{"compound": "Zn0.3125Cd0.6875Se/GaP0.1875Sb0.8125 on InAs(110)", "method": "HSE06 + SOC", "remark": "this method failed a lab check: barrier for electrons", "conduction-band edge of GaP₀.₁₈₇₅Sb₀.₈₁₂₅ above that of Zn₀.₃₁₂₅Cd₀.₆₈₇₅Se [eV]": 0.394}
{"compound": "AlAs0.6875P0.3125/Al0.75Ga0.25As on GaAs(001)", "method": "HSE06 + SOC", "conduction-band edge of Al₀.₇₅Ga₀.₂₅As above that of AlAs₀.₆₈₇₅P₀.₃₁₂₅ [eV]": 0.287, "valence-band edge of AlAs₀.₆₈₇₅P₀.₃₁₂₅ above that of Al₀.₇₅Ga₀.₂₅As [eV]": -0.256, "calculated energy gap of AlAs₀.₆₈₇₅P₀.₃₁₂₅ [eV]": 1.930, "calculated energy gap of Al₀.₇₅Ga₀.₂₅As [eV]": 1.961}
{"compound": "ZnS0.75Te0.25/MgS on GaAs(001)", "method": "HSE06 + SOC", "conduction-band edge of MgS above that of ZnS₀.₇₅Te₀.₂₅ [eV]": 0.490, "valence-band edge of ZnS₀.₇₅Te₀.₂₅ above that of MgS [eV]": 1.832, "calculated energy gap of ZnS₀.₇₅Te₀.₂₅ [eV]": 2.212, "calculated energy gap of MgS [eV]": 4.534}
{"compound": "Hg0.5625Mg0.4375S/Hg0.25Mg0.75S on Hg0.25Mg0.75S(001)", "method": "HSE06 + SOC", "conduction-band edge of Hg₀.₂₅Mg₀.₇₅S above that of Hg₀.₅₆₂₅Mg₀.₄₃₇₅S [eV]": 0.663, "valence-band edge of Hg₀.₅₆₂₅Mg₀.₄₃₇₅S above that of Hg₀.₂₅Mg₀.₇₅S [eV]": 0.454, "calculated energy gap of Hg₀.₅₆₂₅Mg₀.₄₃₇₅S [eV]": 1.778, "calculated energy gap of Hg₀.₂₅Mg₀.₇₅S [eV]": 2.896}
{"compound": "interface of silicon with Si₀.₆₈₇₅Ge₀.₃₁₂₅ on Si₀.₆₅₆₂₅Ge₀.₃₄₃₇₅(001)", "method": "HSE06 + SOC", "conduction-band edge of Si₀.₆₈₇₅Ge₀.₃₁₂₅ above that of Si [eV]": 0.252, "valence-band edge of Si above that of Si₀.₆₈₇₅Ge₀.₃₁₂₅ [eV]": -0.165, "calculated energy gap of Si [eV]": 0.896, "calculated energy gap of Si₀.₆₈₇₅Ge₀.₃₁₂₅ [eV]": 0.984}
{"compound": "interface of Zn₀.₆₂₅Mg₀.₃₇₅Se₀.₄₃₇₅Te₀.₅₆₂₅ with Zn₀.₈₁₂₅Mg₀.₁₈₇₅Te on GaSb(001)", "method": "HSE06 + SOC", "conduction-band edge of Zn₀.₈₁₂₅Mg₀.₁₈₇₅Te above that of Zn₀.₆₂₅Mg₀.₃₇₅Se₀.₄₃₇₅Te₀.₅₆₂₅ [eV]": 0.333, "valence-band edge of Zn₀.₆₂₅Mg₀.₃₇₅Se₀.₄₃₇₅Te₀.₅₆₂₅ above that of Zn₀.₈₁₂₅Mg₀.₁₈₇₅Te [eV]": -0.388, "calculated energy gap of Zn₀.₆₂₅Mg₀.₃₇₅Se₀.₄₃₇₅Te₀.₅₆₂₅ [eV]": 2.133, "calculated energy gap of Zn₀.₈₁₂₅Mg₀.₁₈₇₅Te [eV]": 2.077}
{"compound": "interface of AlAs₀.₈₁₂₅Sb₀.₁₈₇₅ with In₀.₃₁₂₅Al₀.₀₆₂₅Ga₀.₆₂₅As on InP(001)", "method": "HSE06 + SOC", "conduction-band edge of In₀.₃₁₂₅Al₀.₀₆₂₅Ga₀.₆₂₅As above that of AlAs₀.₈₁₂₅Sb₀.₁₈₇₅ [eV]": -0.544, "valence-band edge of AlAs₀.₈₁₂₅Sb₀.₁₈₇₅ above that of In₀.₃₁₂₅Al₀.₀₆₂₅Ga₀.₆₂₅As [eV]": -0.236, "calculated energy gap of AlAs₀.₈₁₂₅Sb₀.₁₈₇₅ [eV]": 1.491, "calculated energy gap of In₀.₃₁₂₅Al₀.₀₆₂₅Ga₀.₆₂₅As [eV]": 0.711}
{"compound": "In0.3125Ga0.6875P/GaP on GaP(001)", "method": "HSE06 + SOC", "conduction-band edge of GaP above that of In₀.₃₁₂₅Ga₀.₆₈₇₅P [eV]": 0.080, "valence-band edge of In₀.₃₁₂₅Ga₀.₆₈₇₅P above that of GaP [eV]": 0.161, "calculated energy gap of In₀.₃₁₂₅Ga₀.₆₈₇₅P [eV]": 1.977, "calculated energy gap of GaP [eV]": 2.218}
{"compound": "interface of β-Al₀.₅In₀.₂₅Ga₁.₂₅O₃ with β-AlIn₀.₂₅Ga₀.₇₅O₃ on β-Al₀.₅In₀.₂₅Ga₁.₂₅O₃(010)", "method": "a dielectric-dependent hybrid + SOC", "conduction-band edge of β-AlIn₀.₂₅Ga₀.₇₅O₃ above that of β-Al₀.₅In₀.₂₅Ga₁.₂₅O₃ [eV]": 0.393, "calculated energy gap of β-Al₀.₅In₀.₂₅Ga₁.₂₅O₃ [eV]": 5.135, "calculated energy gap of β-AlIn₀.₂₅Ga₀.₇₅O₃ [eV]": 5.694}
{"compound": "interface of Al₀.₄₃₇₅Ga₀.₅₆₂₅As with gallium arsenide on GaAs(001)", "method": "HSE06 + SOC", "conduction-band edge of GaAs above that of Al₀.₄₃₇₅Ga₀.₅₆₂₅As [eV]": -0.359, "valence-band edge of Al₀.₄₃₇₅Ga₀.₅₆₂₅As above that of GaAs [eV]": -0.252, "calculated energy gap of Al₀.₄₃₇₅Ga₀.₅₆₂₅As [eV]": 1.916, "calculated energy gap of GaAs [eV]": 1.304}
{"compound": "interface of In₀.₇₅Ga₀.₂₅As₀.₆₂₅P₀.₃₇₅ with indium phosphide on InP(001)", "method": "HSE06 + SOC", "conduction-band edge of InP above that of In₀.₇₅Ga₀.₂₅As₀.₆₂₅P₀.₃₇₅ [eV]": 0.250, "valence-band edge of In₀.₇₅Ga₀.₂₅As₀.₆₂₅P₀.₃₇₅ above that of InP [eV]": 0.314, "calculated energy gap of In₀.₇₅Ga₀.₂₅As₀.₆₂₅P₀.₃₇₅ [eV]": 0.820, "calculated energy gap of InP [eV]": 1.384}
{"compound": "interface of Al₀.₀₆₂₅Ga₀.₉₃₇₅N with Al₀.₂₅Ga₀.₇₅N on GaN(0001)", "method": "HSE06 + SOC", "conduction-band edge of Al₀.₂₅Ga₀.₇₅N above that of Al₀.₀₆₂₅Ga₀.₉₃₇₅N [eV]": 0.214, "calculated energy gap of Al₀.₀₆₂₅Ga₀.₉₃₇₅N [eV]": 3.346, "calculated energy gap of Al₀.₂₅Ga₀.₇₅N [eV]": 3.683}
{"compound": "interface of gallium arsenide with Si₀.₁₂₅Ge₀.₈₇₅ on GaAs(110)", "method": "HSE06 + SOC", "remark": "this method failed a lab check: barrier for electrons", "conduction-band edge of Si₀.₁₂₅Ge₀.₈₇₅ above that of GaAs [eV]": -0.038}
{"compound": "In0.8125Ga0.1875P/In0.625Al0.375As on InP(110)", "method": "HSE06 + SOC", "conduction-band edge of In₀.₆₂₅Al₀.₃₇₅As above that of In₀.₈₁₂₅Ga₀.₁₈₇₅P [eV]": 0.102, "valence-band edge of In₀.₈₁₂₅Ga₀.₁₈₇₅P above that of In₀.₆₂₅Al₀.₃₇₅As [eV]": -0.249, "calculated energy gap of In₀.₈₁₂₅Ga₀.₁₈₇₅P [eV]": 1.310, "calculated energy gap of In₀.₆₂₅Al₀.₃₇₅As [eV]": 1.162}
{"compound": "interface of Al₀.₆₂₅Ga₀.₃₇₅Sb with gallium antimonide on GaSb(110)", "method": "HSE06 + SOC", "conduction-band edge of GaSb above that of Al₀.₆₂₅Ga₀.₃₇₅Sb [eV]": -0.409, "valence-band edge of Al₀.₆₂₅Ga₀.₃₇₅Sb above that of GaSb [eV]": -0.259, "calculated energy gap of Al₀.₆₂₅Ga₀.₃₇₅Sb [eV]": 1.261, "calculated energy gap of GaSb [eV]": 0.593}
{"compound": "interface of Cd₀.₈₁₂₅Mg₀.₁₈₇₅S₀.₇₅Se₀.₂₅ with Hg₀.₆₈₇₅Cd₀.₃₁₂₅S on InP(001)", "method": "HSE06 + SOC", "conduction-band edge of Hg₀.₆₈₇₅Cd₀.₃₁₂₅S above that of Cd₀.₈₁₂₅Mg₀.₁₈₇₅S₀.₇₅Se₀.₂₅ [eV]": -0.986, "valence-band edge of Cd₀.₈₁₂₅Mg₀.₁₈₇₅S₀.₇₅Se₀.₂₅ above that of Hg₀.₆₈₇₅Cd₀.₃₁₂₅S [eV]": -0.428, "calculated energy gap of Cd₀.₈₁₂₅Mg₀.₁₈₇₅S₀.₇₅Se₀.₂₅ [eV]": 2.227, "calculated energy gap of Hg₀.₆₈₇₅Cd₀.₃₁₂₅S [eV]": 0.813}